1. Re2MoTe6 [C2/m]: r2SCAN+rVV10 shortest center-to-vertex distance in the Mo coordination polyhedron 2.753 angstrom, maximum first-shell Mo–neighbour separation r_max 3.462 angstrom
2. Nb2MoAl12 [Cm]: r2SCAN meta-GGA shortest center-to-vertex distance in the Mo coordination polyhedron 2.585 angstrom, maximum first-shell Mo–neighbour separation r_max 2.840 angstrom
3. TiMo4Al [C2/m]: r2SCAN meta-GGA shortest center-to-vertex distance in the Mo coordination polyhedron 2.613 angstrom, maximum first-shell Mo–neighbour separation r_max 3.270 angstrom
4. Ba3MoO6 [C2/m]: HSE06 hybrid DFT shortest center-to-vertex distance in the Mo coordination polyhedron 1.917 angstrom, maximum first-shell Mo–neighbour separation r_max 1.921 angstrom